Calculated properties

[r2SCAN with HSE06 band edges] La2 O7 Zr2 (C2/m, No. 12), Hf_{La} defect, in the growth that favours it most: formation energy with Fermi level in mid gap = -0.62 eV
[r2SCAN with HSE06 band edges] Ba1 O4 S1 (Pnma, No. 62), O_{i} defect: transition level above valence band (+2/+1) = 0.36 eV